First-principles data

RPBE predicts that interfacial N in the Cu(111)/bcc-Ta(110) coincidence-lattice supercell (areal solute density 1/0.78 nm⁻², commensurate 14:10 surface cells, θ = 10.2°, ε(Ta) = 3.1%, -2.7%) (remark: the same calculation in r2SCAN missed its lab check; an idealized interface, with no sites tried inside the Ta; the conductor would break within itself first) has a Rice-Wang change in the work of separation per solute atom (negative if embrittling) (solute on the Ta fracture surface) of -0.70 eV.
RPBE predicts that Al at the Σ3 (112)[1-10] symmetric tilt grain boundary in bcc Mo (one solute atom per 0.73 nm²) (remark: only its sign in r2SCAN was checked against measurements) has a Rice-Wang change in the work of separation per solute atom (negative if embrittling) (solute at its most stable site on either fracture surface) of -0.71 eV.
DFT-r2SCAN gives W segregated at the Σ7 (21$\bar{3}$0)[0001] symmetric tilt grain boundary in hcp Ru (solute coverage of one atom per 0.61 nm²) (remark: only its sign was checked against measurements; the host has moments that may be an artifact) a Rice-Wang change in the work of separation per solute atom (negative if embrittling) (solute at its most stable site on either fracture surface) of 0.04 eV and a change in the work of separation per area (solute at its most stable site on either fracture surface) of 0.01 J/m².
DFT-r2SCAN gives Ag at a Σ = 13 (431)[$\bar{1}$11] symmetric tilt GB in face-centred cubic Cu (solute coverage of one atom per 0.98 nm²) (remark: only its sign was checked against measurements) a Rice-Wang change in the work of separation per solute atom (negative if embrittling) (solute at its most stable site on either fracture surface) of -0.22 eV and a change in the work of separation per area (solute at its most stable site on either fracture surface) of -0.04 J/m².
RPBE predicts that manganese atom in place of scandium at the Σ5 [001](310) symmetric tilt grain boundary in L12 Al$_3$Sc (solute coverage of one atom per 1.06 nm²) (remark: not checked against measurements) has a Rice-Wang change in the work of separation per solute atom (negative if embrittling) (solute left where the cleavage finds it) of 0.19 eV.
DFT-r2SCAN predicts that B at the Σ5 (001) twist grain boundary in fcc Ir (one solute atom per 0.74 nm²) (remark: only its sign was checked against measurements) has a Rice-Wang change in the work of separation per solute atom (negative if embrittling) (solute at its most stable site on either fracture surface) of -1.15 eV and a change in the work of separation per area (solute at its most stable site on either fracture surface) of -0.25 J/m².
RPBE predicts that Mg→Ru substitution (Mg in place of Ru) at the Σ3 (112)[1$\bar{1}$0] symmetric tilt GB in CsCl-structure RuAl (solute coverage of one atom per 0.87 nm²) (remark: not checked against measurements) has a Rice-Wang change in the work of separation per solute atom (negative if embrittling) (solute at its most stable site on either fracture surface) of -1.71 eV.
DFT-r2SCAN predicts that interstitial N at the Σ11 (113)[1-10] symmetric tilt grain boundary in fluorite NiSi2 (one solute atom per 0.72 nm²) (remark: not checked against measurements) has a Rice-Wang change in the work of separation per solute atom (negative if embrittling) (solute left where the cleavage finds it) of -0.52 eV, a change in the work of separation per area (solute left where the cleavage finds it) of -0.12 J/m² and a free-surface segregation energy from an interstitial site in bulk NiSi2 (negative if bound) (solute left where the cleavage finds it) of -2.27 eV.